First-principles data

r²SCAN with a full core hole gives an O atom (neighbours Ga at 1.87 Å (which has 4 O), Ga at 1.90 Å (4 O), In at 2.13 Å (5 O); 2.42 Å from the defect) at an O vacancy (charge +2; the missing O was bonded to 3 In and 1 Ga; nearest metals In at 2.2 Å, Ga at 2.4 Å, In at 2.4 Å, In at 2.6 Å and Ga at 3.4 Å) in amorphous InGaZnO4 (1 eV broadening, energy scale calibrated to ZnO's measured peak) (remark: such values missed their lab check; a learned potential made the glass) an E_onset (O K-edge, σ = 0.25 Mb) of 532.48 eV, an E_centroid (O K-edge XAS, 528–548 eV) of 538.22 eV, an energy position of peak 1 of 3 in the O K-edge X-ray absorption near-edge structure of 533.7 eV, an absorption peak position E_peak at the O K edge (peak 2 of 3) of 536.1 eV and an O K-edge XAS peak energy E_peak (3rd of 3) of 538.8 eV.

optB88-vdW//rev-vdW-DF2 gives the F-transfer step from adsorbed SiF2(CH3)2 to the Ru(0001) surface, SiF2(CH3)2* → SiF(CH3)2* + F* (remark: the same calculation in rev-vdW-DF2 missed its lab check; DFT didn't follow the whole path) an activation energy from the adsorbed reactant of 0.86 eV and an E_TS relative to the gas-phase reactant of 0.36 eV.

HSE06-D3(BJ)//r²SCAN+rVV10 with a CCSD(T) cluster correction predicts that the etch step (*NH)(*O)2SiF + HF(g) → (*NH)(*O)SiF2 + *OH (HF breaking the Si-O back bond; NH in place of one of the site's O neighbours) on SiO2(101) surface in the α-cristobalite phase with a silanol number of 4.9 OH/nm² (single silanols) (A_cell = 1.63 nm²) (remark: r2SCAN+rVV10 missed its lab check on barriers) has an activation energy E_a with respect to the adsorbed reactant state of 1.68 eV, a barrier height relative to the separated reactants of 1.06 eV and an activation energy of the reverse reaction of 0.62 eV.

transition-state theory on rev-vdW-DF2//r²SCAN+rVV10 gives the etch step COF2(g) → COF (on 1 O) + F (on 1 Ti) (COF2 breaking its C-F bond) on (110) face of rutile TiO2 without adsorbates (1.15 nm² slab cell) (remark: not checked against measurements; sensitive to the slab's thickness) a log10 r (r in s⁻¹ per free site) from the gas phase at 1 Torr, 25 °C of -1.9, a log10 r (r in s⁻¹ per free site) from the gas phase at 1 Torr, 250 °C of -0.7, a log10 r (r in s⁻¹ per free site) from the gas phase at 1 Torr, 600 °C of 0.2, a log10 of the first-order rate constant in s⁻¹ for reaction of the adsorbed reactant at 25 °C of 0.8, a log10 of the first-order rate constant in s⁻¹ for reaction of the adsorbed reactant at 250 °C of 5.6 and a log10 of the first-order rate constant in s⁻¹ for reaction of the adsorbed reactant at 600 °C of 8.2.

DD-r²SCAN predicts that hafnium-site gold in monoclinic HfO2 (No. 14) (net magnetization 1 μB (q = -4), 0 μB (q = -5)) (remark: it has rearranged away from the named sites; one charge is never the lowest (negative U); an unsure charge correction; such barriers missed their lab check, and real ones can be far lower) has a classical thermal barrier for electron capture from the 1D configuration-coordinate model, starting charge state -4 of 0.03 eV and a Marcus barrier for electron capture in charge state -4 of 0.05 eV.